WRh3 in Pmmn by GGA-PBEsol -> mean density of states in a window of roughly ±0.2 eV centred on EF 0.820 states/eV per atom, Voigt–Reuss–Hill shear modulus 156.0 GPa, modulus of elasticity (Hill average) 402.2 GPa, ν_VRH 0.289, longitudinal sound speed in the polycrystalline material 5.978 km/s, transverse sound velocity vt of the polycrystalline aggregate 3.255 km/s
CaCdMg2Se4 in I4/mmm by GGA-PBEsol -> atomic volume 22.3 Å3/atom